BaCu3Te3 (space group P4/nmm) was studied in the learned potential PET-MAD, where its ΔE_MLIP (lowest alternative structure found minus the crystal, both MLIP-relaxed only) equals -95 meV atom⁻¹.